Calculated properties

We ran LAK on HfTi$_2$CN$_2$ [Imm2] and found that its density of states within about 0.2 eV of the Fermi level is 0.343 states/eV per atom.
We ran vdW-DF on In$_2$PBi [R3m] (under uniaxial strain of -0.8% in the [11$\bar{2}$0] direction) and found that its density of states within about 0.2 eV of the Fermi level is 0.202 states/eV per atom, its mean Fermi velocity is 3.408 10⁵ m/s, its energy relative to the unstrained cell is 0.207 meV/atom and its uniaxial stress, positive in tension is -0.257 GPa.
When β′-ZnAg [Pm$\bar{3}$m] ((001) plane strained biaxially by -1%) is calculated with MS2, the density of states within about 0.2 eV of the Fermi level is 0.242 states/eV per atom and the mean Fermi velocity is 14.14 10⁵ m/s.
When SnInMn$_6$C$_2$ [P4/mmm] is calculated with PBEsol, the density of states within about 0.2 eV of the Fermi level is 0.791 states/eV per atom, the spin polarisation near the Fermi level is -37.83 % and the largest spin moment on one atom is 1.289 μB.